PBE run on Bi4N3F3 (space group C2/m) finished: volume = 17.9 Å³/atom
MACE-MPA-0 (machine-learned potential) run on ScNbO4 (space group P21/c) finished: lowest optical phonon at the zone centre (negative if imaginary) = -148.2 cm⁻¹
PBE run on LaI2, freestanding sheet, ε_biax = +1.6% in plane finished: density of states within about 0.2 eV of the Fermi level = 0.416 states/eV per atom
PBE run on MgCd2Se2Te (space group P3m1) finished: electron effective mass = 0.09 m_e
LDA run on BaCaTi2O6 (space group Fm-3m) finished: volume = 11.7 Å³/atom
PBEsol run on TiVO4 (space group Cmmm), (100) biaxial strain, ε = -0.8% finished: density of states within about 0.2 eV of the Fermi level = 0.448 states/eV per atom, spin polarisation near the Fermi level = 96.10 %, largest spin moment on one atom = 0.727 μB, energy relative to the unstrained cell = 2.539 meV/atom, mean in-plane stress, positive in tension = -5.032 GPa
PET-OMAD-S (machine-learned potential) run on Ta2NbSi6 (space group C222) finished: volume = 14.3 Å³/atom
PBEsol run on GeSiS4 (space group I-4) finished: static dielectric constant = 8.6